First-principles data

NiAgAl2 (space group P4/mmm), Fe atom occupying a Ni lattice site (FeNi), 1-in-8 replacement
functional: r²SCAN+rVV10
average DOS within approximately ±0.4 eV of the Fermi level: 0.268 states/eV per atom
degree of spin polarisation around E_F: -3.44 %
largest local magnetic moment (spin contribution): 1.688 Bohr magnetons

SnMoTe4 (space group P-6m2)
functional: HSE12s
remark: doubtful
average DOS within approximately ±0.4 eV of the Fermi level: 0.335 states/eV per atom

Ba2CuO3 (space group Immm)
functional: r2SCAN meta-GGA
remark: doubtful: a missing or small moment may come from starting with too little spin, or none
average DOS within approximately ±0.4 eV of the Fermi level: 0.123 states/eV per atom

Ti4RuIr7Al4 (space group I41/amd), far pair
functional: vdW-DF-cx
average DOS within approximately ±0.4 eV of the Fermi level: 0.303 states/eV per atom

VIr4Ga3 (space group C2/m)
functional: GGA-PBEsol
remark: doubtful: it relaxed to a cell whose proportions differ from the given one's by over 8%
average DOS within approximately ±0.4 eV of the Fermi level: 0.478 states/eV per atom
degree of spin polarisation around E_F: 21.98 %
largest local magnetic moment (spin contribution): 0.297 Bohr magnetons

Zr2AlN (space group R-3m)
functional: GGA-PBEsol
average DOS within approximately ±0.4 eV of the Fermi level: 0.396 states/eV per atom

La5Pt2Sn (space group Fmmm)
functional: rev-vdW-DF2
average DOS within approximately ±0.4 eV of the Fermi level: 1.054 states/eV per atom

Ba2Fe2OS2F2 (space group I4/mmm), neutral S vacancy (VS), calculated in a cell of 36 atoms
functional: r²SCAN+rVV10
average DOS within approximately ±0.4 eV of the Fermi level: 0.102 states/eV per atom
degree of spin polarisation around E_F: -97.85 %
net μ_spin per cell: 30 Bohr magnetons
largest local magnetic moment (spin contribution): 3.352 Bohr magnetons

Sr3TiFe2O9 (space group P-3m1)
functional: PBEsol+U
average DOS within approximately ±0.4 eV of the Fermi level: 0.318 states/eV per atom
degree of spin polarisation around E_F: 21.50 %
largest local magnetic moment (spin contribution): 3.906 Bohr magnetons

Pd2In3 (space group P-3m1), Fe atom occupying a Pd lattice site (FePd), 1-in-12 replacement
functional: r2SCAN meta-GGA
remark: doubtful
average DOS within approximately ±0.4 eV of the Fermi level: 0.326 states/eV per atom

Sc4GeCBi (space group P21/m)
functional: r²SCAN+D3(BJ)
average DOS within approximately ±0.4 eV of the Fermi level: 0.584 states/eV per atom

YScGa (space group Pnma)
functional: HSE06 hybrid DFT
average DOS within approximately ±0.4 eV of the Fermi level: 0.701 states/eV per atom

Sr3Pd4Sb4 (space group Immm), neutral native Sr interstitial (Sr(i)), calculated in a cell of 33 atoms
functional: MS-PBEl
average DOS within approximately ±0.4 eV of the Fermi level: 0.429 states/eV per atom

ordered Ge2.5Si2.5C (space group P1), neutral Ge vacancy (VGe) (site 1 of 5), calculated in a cell of 48 atoms
functional: GFN1-xTB (tight binding)
average DOS within approximately ±0.4 eV of the Fermi level: 0.185 states/eV per atom

CaPd4Al6 (space group P-6m2), Ni atom occupying a Pd lattice site (NiPd) (9-fold site), 1-in-12 replacement
functional: HSE06 hybrid DFT
average DOS within approximately ±0.4 eV of the Fermi level: 0.285 states/eV per atom

LaGe3 (space group R-3m)
functional: HSE06 hybrid DFT
average DOS within approximately ±0.4 eV of the Fermi level: 0.350 states/eV per atom

HfRh6Si4 (space group P-6m2)
functional: TM
average DOS within approximately ±0.4 eV of the Fermi level: 0.410 states/eV per atom

La2YGaN (space group P4/mmm), neutral Ga antisite on the La site (GaLa), calculated in a cell of 30 atoms
functional: HSE06 hybrid DFT
average DOS within approximately ±0.4 eV of the Fermi level: 0.451 states/eV per atom

Ti2C (space group P-3m1)
functional: HSE06 hybrid DFT
average DOS within approximately ±0.4 eV of the Fermi level: 0.518 states/eV per atom

Y8GaSb3Te4 (space group R-3m), neutral B interstitial, 32-atom cell
functional: DFT-LDA
average DOS within approximately ±0.4 eV of the Fermi level: 0.342 states/eV per atom

InGa2 (space group Fd-3m), Pb substituting for In, 1 in 8
functional: BEEF-vdW
remark: doubtful
average DOS within approximately ±0.4 eV of the Fermi level: 0.485 states/eV per atom

RhCo3Ni2 (space group Pm)
functional: HSE06 hybrid DFT
average DOS within approximately ±0.4 eV of the Fermi level: 0.347 states/eV per atom
degree of spin polarisation around E_F: -40.16 %
largest local magnetic moment (spin contribution): 2.218 Bohr magnetons

Mg4Pt2AgPd5 (space group C2/m)
functional: r2SCAN meta-GGA
average DOS within approximately ±0.4 eV of the Fermi level: 0.393 states/eV per atom
excess enthalpy over a mechanical mixture of Cmmm Mg2PtPd3 and Cmmm Mg2PtAg3: -9.724 meV atom⁻¹

Sc6Ru4CuAu (space group I4/mmm)
functional: GGA-PBEsol
average DOS within approximately ±0.4 eV of the Fermi level: 0.492 states/eV per atom
excess enthalpy over a mechanical mixture of P4/mmm Sc3Ru2Au and P4/mmm Sc3Ru2Cu: -2.915 meV atom⁻¹

Nb4InTe4Se4 (space group F-43m)
functional: GGA-PBEsol
average DOS within approximately ±0.4 eV of the Fermi level: 0.619 states/eV per atom

VWRh6 (space group P-6m2), neutral Rh vacancy (site 1 of 2), 24-atom cell
functional: GGA-PBEsol
average DOS within approximately ±0.4 eV of the Fermi level: 0.744 states/eV per atom

PdZn8 (space group I4/mmm), Li atom occupying a Zn lattice site (LiZn) (next to 2 Pd and 10 Zn), 1-in-24 replacement
functional: r2SCAN meta-GGA
average DOS within approximately ±0.4 eV of the Fermi level: 0.232 states/eV per atom

Ta4V3C7 (space group R-3m), P atom occupying a C lattice site (P(C)) (site 4 of 4), 4.76% P-doped
functional: GGA-PBEsol
average DOS within approximately ±0.4 eV of the Fermi level: 0.456 states/eV per atom

Nb2W2S5Te3 (space group Pm), Ta atom occupying a Nb lattice site (TaNb) (4-fold site), 1-in-4 replacement
functional: HSE06+D3(BJ)
average DOS within approximately ±0.4 eV of the Fermi level: 0.303 states/eV per atom

Pt2Zn3Ge2 (space group P63/mmc), Al atom occupying a Zn lattice site (AlZn) (9-fold site), 1-in-18 replacement
functional: r²SCAN+SOC
average DOS within approximately ±0.4 eV of the Fermi level: 0.261 states/eV per atom

L21 TiCu2Al, Ga atom occupying a Ti lattice site (GaTi), 12.5% Ga-doped
functional: GGA-PBEsol
average DOS within approximately ±0.4 eV of the Fermi level: 0.420 states/eV per atom

In3GaBi4 (space group P-43m), Zn substituting for Ga, 1 in 4
functional: GGA-PBEsol
average DOS within approximately ±0.4 eV of the Fermi level: 0.485 states/eV per atom